Calculated properties

We ran r2SCAN+rVV10 on interstitial O at the coincidence interface of Al3Sc(111) with two sheets of graphene (one solute atom per 0.87 nm², matched at 3:16 surface cells, rotated by 30°, graphene strained by 1.8% and 1.8%) (remark: not checked against measurements; an idealized interface, with no sites tried inside the graphene) and found that its free-surface segregation energy from an interstitial site in bulk Al3Sc (negative if bound) (solute on the graphene fracture surface) is 4.00 eV. When interstitial B at the coincidence interface of Al3Sc(111) with O-terminated α-quartz SiO2(0001) (one solute atom per 0.87 nm², matched at 3:4 surface cells, rotated by 30°, SiO2 strained by 1.7% and 1.7%) is calculated with r²SCAN (remark: not checked against measurements; an idealized interface, with no sites tried inside the SiO2; the partner has distorted; a lower structure may exist; the conductor would break within itself first; the fracture surfaces are metastable; the bare oxygen-rich face may have a lower form), the free surface segregation energy, bulk Al3Sc interstitial site → Al3Sc fracture surface (negative when surface-bound) is -1.24 eV. When O_i at the Al3Sc(111)/Ti(0001) CSL interface (interfacial solute density of one atom per 0.87 nm², 1:4 surface cells in coincidence at 0°, titanium layer strained by -1.6% and -1.6%) is calculated with r²SCAN (remark: not checked against measurements; an idealized interface, with no sites tried inside the Ti; the conductor would break within itself first), the free-surface segregation energy from an interstitial site in bulk Al3Sc (negative if bound) (solute on the Ti fracture surface) is -2.90 eV. When H_i at the Al3Sc(111)/Ru(0001) CSL interface (interfacial solute density of one atom per 0.87 nm², 3:13 surface cells in coincidence at 16.1°, ruthenium layer strained by 2.7% and 2.7%) is calculated with r²SCAN (remark: not checked against measurements; an idealized interface, with no sites tried inside the Ru; the conductor would break within itself first), the free surface segregation energy, bulk Al3Sc interstitial site → Al3Sc fracture surface (negative when surface-bound) is -1.24 eV. When interstitial oxygen at the commensurate interface between Al3Sc(111) and the titanium-terminated TiN(111) surface (1 solute per 0.87 nm², 1:4 surface unit cell match, twist angle 0°, TiN strain -3.4% and -3.4%) is calculated with r²SCAN (remark: not checked against measurements; an idealized interface, with no sites tried inside the TiN; the conductor would break within itself first), the free surface segregation energy, bulk Al3Sc interstitial site → Al3Sc fracture surface (negative when surface-bound) is -1.67 eV.